r2SCAN+U run on Co₂CuO₈P₂ (space group P1̄) finished: calculated least direct gap = 1.65 eV
DFT-r2SCAN run on BaF₅IPb₂ (space group P4/nmm) finished: static dielectric constant = 22